{"compound": "Ti2CuAl3", "space_group": "R-3m", "system": "+2.25% biaxial strain in the (11-20) plane", "method": "PBEsol+DMFT", "calculated band gap [eV]": 0.00}
{"compound": "Sn2PbC", "space_group": "I-42d, No. 122", "method": "MS2", "calculated band gap [eV]": 0.00}
{"compound": "BaPdO3", "space_group": "P6_322, No. 182", "method": "B3PW91", "calculated band gap [eV]": 3.71}
{"compound": "La3FeBi", "space_group": "R3m, No. 160", "system": "+2% biaxial strain in the (0001) plane, other dimensions held", "method": "HSE06", "calculated band gap [eV]": 0.00}
{"compound": "YMoN3", "space_group": "Ama2", "method": "HSE06", "calculated band gap [eV]": 2.02}
{"compound": "BaZn2GeSi", "space_group": "I4mm, No. 107", "method": "LDA (VWN)", "calculated band gap [eV]": 0.00}
{"compound": "KNaCu2Se2", "space_group": "P-3m1, No. 164", "method": "rMS-RPBEl", "calculated band gap [eV]": 0.36}
{"compound": "In3BN2P2", "space_group": "P-4m2, No. 115", "system": "-0.75% biaxial strain in the (001) plane", "method": "HSE06", "calculated band gap [eV]": 0.00}
{"compound": "TaRhNiLi", "space_group": "I-4m2", "method": "HSE06", "calculated band gap [eV]": 0.00}
{"compound": "SrAgPdGe2", "space_group": "I-4m2, No. 119", "method": "BLYP", "calculated band gap [eV]": 0.00}
{"compound": "Mo3W", "space_group": "Pm-3n, No. 223", "method": "HSE06", "calculated band gap [eV]": 0.00}
{"compound": "Hf2Ti2BiSb", "space_group": "I4mm, No. 107", "method": "HSE03", "calculated band gap [eV]": 0.00}
{"compound": "monoclinic gallium(III) selenide", "system": "+4.5% biaxial strain in the (010) plane", "method": "PBEsol+D3", "calculated band gap [eV]": 0.82, "experiment": "unstrained Ga2Se3 (β, Cc): band gap = 1.98 eV (300 K, electrical)"}
{"compound": "InAlN2", "space_group": "P3m1, No. 156", "method": "HSE06", "calculated band gap [eV]": 2.09, "experiment": "Al0.5In0.5N (alloy, wurtzite, P63mc): optical gap = 2.56 eV (film, sputtered on sapphire, degenerate n-type 10^20-10^21 cm-3, Burstein-Moss shifted)"}
{"compound": "VW3", "space_group": "P4/mmm, No. 123", "method": "HSE06", "calculated band gap [eV]": 0.00}
{"compound": "Sc4GaN5", "space_group": "R-3m, No. 166", "method": "r2SCAN+D3(BJ)", "calculated band gap [eV]": 0.73}
{"compound": "NaAgHgSiSeTe3", "space_group": "P1, No. 1", "method": "PBEsol+D3", "calculated band gap [eV]": 0.58}
{"compound": "CaAg2", "space_group": "Imma, No. 74", "system": "+1.5% biaxial strain in the (010) plane", "method": "HSE06", "calculated band gap [eV]": 0.00}
{"compound": "alpha′-Ag3In", "space_group": "Pm-3m", "system": "+3.6% shear strain between [110] and [001]", "method": "r2SCAN", "calculated band gap [eV]": 0.00}
{"compound": "zinc metasilicate (ZnSiO3)", "space_group": "R3c, No. 161", "method": "r2SCANh", "calculated band gap [eV]": 5.62}
{"compound": "La2Mn2O3Te2", "space_group": "Immm, No. 71", "method": "M06-2X", "calculated band gap [eV]": 4.97}
{"compound": "MgHg3S4", "space_group": "P-43m, No. 215", "method": "r2SCAN", "calculated band gap [eV]": 0.77}
{"compound": "In3AlSe6", "space_group": "R3, No. 146", "method": "HSE06", "calculated band gap [eV]": 0.50}
{"compound": "Cs2KLuCl6", "space_group": "Fm-3m, No. 225", "method": "PBEsol", "calculated band gap [eV]": 5.16}
{"compound": "Cu3Zn", "space_group": "I4/mmm, No. 139", "method": "HSE06", "calculated band gap [eV]": 0.00}
{"compound": "B2 PdAl", "space_group": "Pm-3m, No. 221", "system": "+1.12% shear strain between [110] and [001]", "method": "HSE06", "calculated band gap [eV]": 0.00}
{"compound": "Lu5YO9", "space_group": "P3m1, No. 156", "system": "on the lattice of La5YO9", "method": "DD-r2SCANH", "calculated band gap [eV]": 5.29}
{"compound": "Cs2VMnF6", "space_group": "Fm-3m, No. 225", "system": "on the lattice of Rb2VMnF6", "method": "PBEsol+DMFT", "calculated band gap [eV]": 5.39}
{"compound": "La6IrO12", "space_group": "R-3, No. 148", "method": "HSE06", "calculated band gap [eV]": 2.16}
{"compound": "Cd4S2SeTe", "space_group": "R3m, No. 160", "system": "+0.75% uniaxial strain along [1-100]", "method": "mBJ", "calculated band gap [eV]": 1.15}
{"compound": "K2BaMo2O8", "space_group": "R-3m, No. 166", "system": "+1% uniaxial strain along [1-100]", "method": "PBEsol", "calculated band gap [eV]": 4.44}
{"compound": "LiBaBi", "space_group": "P-6m2, No. 187", "method": "HSE06@PBE", "calculated band gap [eV]": 0.92}